Formula  Symmetry  Method  Formation energy [eV/atom]
Ag2BiF5  Pnma  HSE06  -1.73
NaAc5Se8  I-4  r2SCAN+rVV10  -2.30
GaAl2CrVSiO12  P-1  r2SCAN  -2.54
Th2RhCu2  Cmcm  PBEsol  -0.43
BaCuScSe3  Cmcm  r2SCAN  -1.74
Cu3TiNb3O11  R-3c  r2SCAN+U  -2.41
Cu7HfGeMo3O20  P1  HSE06  -1.49
Sr2MnGe3(PO4)6  P-1  r2SCANh  -2.44
K2ThTi2O7  Cmc21  r2SCAN  -3.24
GdPd15Se31Cl  P1  r2SCAN+rVV10  -0.39
Ru(N2)2(CN)2  Fmm2  r2SCAN  0.08
Cu12SnSi5O18  P1  B3LYP  -1.59